Computed values

compound; space group; theory; result
NiZn2Ba; R3m; r²SCAN+SOC; "mean density of states in a window of roughly ±0.2 eV centred on EF 0.630 states/eV per atom; Fermi-surface average of vF 4.638 10⁵ m/s"
Al4Ga2PdY; P4/mmm; r²SCAN; mean density of states in a window of roughly ±0.2 eV centred on EF 0.175 states/eV per atom